## N in place of one Al atom 4.7 Å below the Al(111) surface, N relaxes off the site
rev-vdW-DF2 results
height h of N above the top atoms of the bare surface: -3.51 Å
off-site relaxation distance of nitrogen: 2.26 Å
minimum N–Al interatomic distance: 1.95 Å
atoms-in-molecules (AIM) charge of nitrogen: -2.58 e
Δr_max (host atoms): 0.21 Å

## planar-constrained hexagonal h-GaN with 8.33% of the cations replaced by B, on a wurtzite-phase (0001) template at +1% epitaxial strain, single quasirandom Ga44B4N48 supercell
HSE06 on r²SCAN+rVV10 geometries results
remark: not checked against measurements
total energy difference with respect to the wurtzite-phase film: 444.5 meV per formula unit

## the reaction CH2NH2* → CHNH2* + H* on Si-terminated NiSi2(111)
r²SCAN+rVV10//rev-vdW-DF2 results
remark: not checked against measurements
reaction energy with each species adsorbed separately: 0.59 eV

## previously bare (111) facet of bixbyite-phase In2O3 on which O atoms at an areal density of 3.4 nm⁻² have each been replaced with 2 Br, reaction O(surface) + 2 HBr(g) → 2 Br(surface) + H2O(g), 1.78 nm^2 surface supercell
RPBE//r²SCAN+rVV10 results
remark: not checked against measurements; a rebuilt layer, which a real surface needn't reach
mean energy change of the reaction on going from zero to this coverage: -1.69 eV
mean energy change of the reaction on going from 1.7 nm⁻² to this coverage: -1.09 eV

## gas-phase ion-pair formation e⁻ + HfMe3 → HfMe2⁺ + CH3⁻ + e⁻
ωB97M-V//ωB97X-D3(BJ) results
remark: not checked against measurements
thermochemical threshold E_th(0 K): 9.45 eV

## monoclinic HfO2 [P21/c], Re on Hf's site, net spin 0 μB at charge -3 and 1 μB at charge -4, in a metastable form at charge -3
HISS results
remark: one charge is never the lowest (negative U); a lower electronic state was found; the host also self-traps holes; such values missed their lab check
full width at half maximum of the emission band at 0 K for hole capture at charge -4: 0.51 eV

## ferroelectric LN [R3c], zinc substitutional on niobium
DD-RSH-CAM results
remark: the carriers may be the host's own; a charge may not be stable; a further charge may be stable
max. stable charge state q: 3 e

## tetragonal (P42/nmc) ZrO2 with Si on 6.25% of the cation sites, with the dopants filling adjacent cation planes in turn, normal to the polar phase's c axis, stress-free, Zr30Si2O64 cell
HSE06 results
remark: not checked against measurements; the tetragonal cell is distorted, and is tetragonal only on average
average high-frequency dielectric constant ε_∞: 4.62

## amorphous oxide with a metal composition of In:Ga:Zn = 1:3:2, In atom (bonded to 5 O at 2.04 to 2.27 Å), quenched, defect-free, sample ID 4
LAK on r²SCAN geometries results
remark: such values missed their lab check, which had only other elements; a learned potential made the glass
C_Q(¹¹⁵In): -152 MHz

## P_Ni in NiSi(010) (Ni/Si-terminated, site depth 5.0 Å), lattice constants ordered b < a < c
BEEF-vdW on rescaled rev-vdW-DF2 geometries results
remark: the same calculation in rev-vdW-DF2 missed its lab check on pure metals
substitution energy of P for Ni (P referenced to gas-phase PH3 minus 3/2 H2, Ni to ferromagnetic bulk Ni): 2.71 eV

## water-induced Si–O bond rupture in the HSQ model compound SiH3–OSiH3 in aqueous media, associative mechanism, in pure water, 3 extra water molecules treated explicitly
DLPNO-CCSD(T)/CBS//B3LYP-D4 plus ωB97M-V/SMD solvation results
remark: this method missed its lab check
ΔG(separated reactants → reactant complex) at 25 °C: 27.3 kJ mol⁻¹
ΔG(INT) vs. separated reactants (adduct, 25 °C): 101.6 kJ mol⁻¹
relative free energy of the product complex (PC) at 25 °C, with the sum of the isolated reactants set to zero: 32.4 kJ mol⁻¹

## ZrO2 in the tetragonal P42/nmc structure with Dy replacing 18.8% of the cations, charge-balanced by vacancies on 4.69% of the O sites, fully relaxed, single Zr26Dy6O61 SQS
r²SCAN+rVV10 results
remark: nearer to cubic than to tetragonal
crystal volume per cation-sublattice site: 34.11 Å3

## free-standing θ-Al2O3(100) slab (C2/m) with 6 cation layers, indexed with a = 11.8 Å, b = 2.9 Å, c = 5.6 Å, (2×1) slab, each surface with 2 adsorbed HCl per 33 Å²
r²SCAN+rVV10 results
remark: not checked against measurements
average bond distance in metal layer 1 counting inward from the surface (mean of top and bottom): 1.857 Å
average bond distance in metal layer 2 counting inward from the surface (mean of top and bottom): 1.850 Å
average bond distance in metal layer 3 counting inward from the surface (mean of top and bottom): 1.850 Å

## wurtzite GaN [P63mc], Au on Ga's site, charge +1, 3 unpaired electrons, no free-carrier scattering, averaged over directions
HSE06 (partly with r²SCAN force constants) + T-matrix and Boltzmann transport results
remark: the same calculation in r2SCAN missed its lab check on dopants that give free carriers; the defect's scattering is probably a little low; leaves out scattering by the defect's spin or reorientation; from a small supercell, whose images affect the defect strongly
defect density threshold for 10% suppression of κ_ph at room temperature: 2.3e+18 cm^-3
defect density threshold for 50% suppression of κ_ph at room temperature: 4.8e+19 cm^-3

## CoSi [P213], stoichiometric crystal
RPBE + transition-state theory with r²SCAN vibrations results
remark: the same calculation in r2SCAN missed its lab check on diffusion in compounds; a lower path may exist
activation energy for net-transport (not tracer) diffusion of Si at 300 °C: 2.46 eV

## clean silicon (001) surface with a 2×1 reconstruction, reaction Ge2H6(g) → Ge2H5* + H* (dissociative adsorption; Ge2H5 goes to the Ge atom and H to the Si atom) at the two atoms of one dimer (bare Si and bare Ge), periodic surface cell, 2.36 nm²
HSE06-D3(BJ)//r²SCAN+rVV10 results
remark: r2SCAN+rVV10 missed its lab check on barriers; a barrierless path may exist
activation energy from the adsorbed state: 0.47 eV
E_TS − E(separated reactants): -0.50 eV
energy barrier of the reverse step: 2.12 eV
overall energy barrier (largest rise from any state to a later one): 0.47 eV

## Sn_2/θ-TaN(0001)-Ta (clean surface, Ta-terminated), lowest-energy geometry found, no chemical reaction with the support
PBEsol results
remark: the same calculation in r2SCAN+rVV10 missed its lab check
binding energy per atom relative to isolated adatoms (positive = bound): 0.19 eV
dissociation energy for loss of one atom as an isolated adatom: 0.38 eV

## dried amorphous SiO2, with strained, exposed Si and 1.4 free OH per nm², C atom (bonded to 3 H and C; one of 3 alike) of intact adsorbed NEt3, coverage 0.69 per nm²
r²SCAN on r²SCAN+rVV10 geometries results
remark: one small patch, and a learned potential made the glass; the surface is metastable, as it has a lower form
Bader charge on C in the ground state: 0.00 e
q_Bader(C) with the core hole (hole charge included): -1.14 e
extra electrons in the adsorbate's Bader volumes with the core hole relative to the ground state (overestimate of charge transfer): 0.07
initial-state ΔBE(C 1s) range across like atoms (max − min): 0.36 eV

## palladium silicide [P-62m], randomly distributed substitutional Si on Pd sites, 18% of Pd sites, equivalent to 12.2 per 100 total lattice sites
r²SCAN on PBEsol geometries results
remark: the lattice partly rebuilt itself on relaxing; a cell changed shape, which a film might not allow
g(E_F), electronic density of states per atom at the Fermi level: 0.29 states/(eV atom)

## amorphous oxide with a metal composition of In:Ga:Zn = 5:1:6, In atom (bonded to 6 O; 2.66 Å from the defect) at interstitial H (charge +1; as a hydroxyl; nearest metals Zn at 2.2 Å, Zn at 2.5 Å, In at 2.6 Å, In at 2.7 Å and Ga at 2.9 Å)
HSE06 on r²SCAN geometries results
remark: such values missed their lab check, which had only other elements; a learned potential made the glass
C_Q(¹¹⁵In): 154 MHz

## polar orthorhombic (Pca21) ZrO2 with Y on 6.25% of the cation sites and F on 3.12% of the anion sites, fully relaxed, single Zr30Y2O62F2 SQS
r2SCAN results
remark: not checked against measurements
theoretical band-gap energy (counting any defect levels): 4.43 eV

## Mo (110), bare, reaction HfCl4 → HfCl3* + Cl*, simulation cell cross-section 1.12 nm²
optB88-vdW//r²SCAN+rVV10 results
remark: r2SCAN+rVV10 missed its lab check on barriers; an unconfirmed saddle
activation barrier from the adsorbed state: 0.06 eV
energy of the transition state with respect to the separated reactants: -2.76 eV

## SiH3SiH2(ads) on Ru(10-15)
rev-vdW-DF2 results
remark: an adsorbate has partly split; some starts fell apart, so it may be short-lived
Bader charge on the adsorbate (net): 0.39 e
adsorption-induced work function change at a coverage of one adsorbate per 1.35 nm²: -0.11 eV
highest harmonic vibrational frequency of the adsorbate: 2133 cm^-1

## Σ99 (771)[1-10] symmetric tilt grain boundary in rock-salt TiN
r2SCAN results
remark: a lower structure may exist
shortest N–N interatomic distance: 2.76 Å
minimum N-Ti distance: 1.97 Å
shortest Ti–Ti interatomic distance: 2.69 Å